- tetragonal MnFeCo₃Ni₃ [P4mm]: PBE volume per atom 11.2 A^3/atom
- rhombohedral ordered Cd₀.₅Zn₀.₅S [R3m]: PET-OMAD-S (machine-learned potential) volume per atom 21.9 A^3/atom